r2SCAN run on Nb3SiC in Cmcm finished: average partial charge on niobium by Bader partitioning = 1.07 e, average partial charge on silicon by Bader partitioning = -1.35 e, average partial charge on carbon by Bader partitioning = -1.86 e
r2SCAN run on Bi6ScNb3O18 in P1 finished: 4d-projected electron count per Nb site in the occupied bands = 2.5, Nb 4d-band center vs. VBM (occupied states) = -3.78 eV, 2p-projected electron count per O site in the occupied bands = 4.9, O 2p-band center vs. VBM (occupied states) = -2.39 eV
r2SCAN+rVV10 run on Rb4Y3ScS8 in R-3m finished: average partial charge on rubidium by Bader partitioning = 0.80 e, average partial charge on yttrium by Bader partitioning = 2.03 e, average partial charge on scandium by Bader partitioning = 1.91 e, average partial charge on sulfur by Bader partitioning = -1.40 e
r2SCAN run on Mg2SbN in P63/mmc, Sb-121 Moessbauer spectrometry finished: isomer shift (IS) at the Sb site relative to InSb = -2.12 mm/s, Sb quadrupole coupling constant = 22.99 mm/s, zz component of the Sb electric-field-gradient tensor in its principal axis system = -52.4 ×10²¹ V/m², electric field gradient asymmetry η at the antimony nucleus = 0.00
r2SCAN+rVV10 run on Ac3ONSe2 in C2/m finished: V/N = 26.2 Å3/atom
r2SCAN+rVV10 run on C16H16O5 in C2 finished: V/N = 8.4 Å3/atom
r2SCAN run on ZnCu2Pt in P4/mmm finished: absorption cross section per particle volume (C_abs/V) for a small sphere immersed in water, 400 to 700 nm = 19 μm²/μm³, absorption cross section per particle volume (C_abs/V) for a small sphere immersed in water, 700 to 1350 nm = 4.1 μm²/μm³
r2SCAN run on K3NbOHF7 in C2/c finished: average volume of potassium atoms by Bader partitioning = 19.4 Å^3, average volume of niobium atoms by Bader partitioning = 9.0 Å^3, average volume of oxygen atoms by Bader partitioning = 20.9 Å^3, average volume of hydrogen atoms by Bader partitioning = 0.8 Å^3, average volume of fluorine atoms by Bader partitioning = 16.7 Å^3